{"compound": "Sr4Al6O12Te", "space_group": "I-43m", "method": "r2SCAN", "density [g/cm³]": 3.33, "energy above the convex hull of competing phases [meV per atom]": -14, "cohesive energy per atom [eV atom⁻¹]": 6.06}
{"compound": "monoclinic silver monoxide", "method": "r2SCAN", "BTE-calculated LTC along the a axis at room temperature using r2SCAN [W/m-K]": 6.72, "phonon thermal conductivity along b at room temperature from r²SCAN Boltzmann transport calculations [W/m-K]": 5.30, "phonon thermal conductivity along the c axis at room temperature from r2SCAN Boltzmann transport calculations [W/m-K]": 8.22, "κ-weighted median phonon MFP (r2SCAN, BTE, 300 K) [nm]": 11.8, "direction-averaged phonon thermal conductivity of the isotopically pure crystal at room temperature from the Boltzmann transport equation with r2SCAN [W/m-K]": 6.69, "τ_4ph⁻¹/τ_tot⁻¹ for heat-carrying modes (r2SCAN-BTE, T = 300 K) [%]": 13.9}
{"compound": "Sc4AgCd3", "space_group": "P4/mmm", "method": "r2SCAN", "cell volume per atom [A^3/atom]": 21.4}
{"compound": "CdCN2", "space_group": "R-3m", "method": "Boltzmann equation in the hybrid HSE06", "relative coherence contribution to the lattice thermal conductivity at room temperature (BTE, HSE06) [%]": 5.65, "HSE06 Boltzmann-transport lattice thermal conductivity anisotropy (highest/lowest direction) at room temperature": 1.61, "κ_L along the lowest-κ direction at room temperature (HSE06, BTE) [W/m-K]": 3.91, "HSE06-BTE average phonon linewidth normalized by frequency at room temperature [%]": 5.72, "direction-averaged lattice thermal conductivity κ_lat at room temperature from the HSE06 phonon BTE [W/m-K]": 4.71, "isotropically averaged κ_ph for 20 nm grains at room temperature at the HSE06 level [W/m-K]": 2.38}
{"compound": "ordered Ga0.5Al0.5N", "space_group": "Pmc21", "method": "HSE06", "theoretical minimum direct energy gap [eV]": 4.38, "density [g/cm³]": 4.76, "energy above the convex hull of competing phases [meV per atom]": 3}
{"compound": "Ti5N2", "space_group": "C2/c", "method": "r²SCAN, intrinsic part, bands filled at 300 K", "r²SCAN intrinsic SHC for a spin current polarized along its flow direction [ħ/e S/cm]": 24, "spin Hall conductivity (r2SCAN) [ħ/e S/cm]": -43}
{"compound": "PrGeH", "space_group": "Cmcm", "method": "HSE06", "remark": "4f levels left out", "theoretical energy band gap [eV]": 0.00}
{"compound": "Ti5Ga3B", "space_group": "P63/mcm", "method": "r2SCAN", "cell volume per atom [A^3/atom]": 15.0}
{"compound": "Tb2CTe", "space_group": "P63/mmc", "system": "(10-10) slab", "method": "r2SCAN", "work function Φ [eV]": 3.94}
{"compound": "V4Ru5Zn", "space_group": "R-3m", "method": "r2SCAN", "cell volume per atom [A^3/atom]": 13.3}
{"compound": "Sm2PdAs2", "space_group": "P63/mmc", "method": "r2SCAN", "electron-phonon resistivity at 300 K [uOhm cm]": 118.2}
{"compound": "Cs2LiGa3F12", "space_group": "R-3m", "system": "(02-21) slab", "method": "r2SCAN", "γ_surf [J/m2]": 0.54}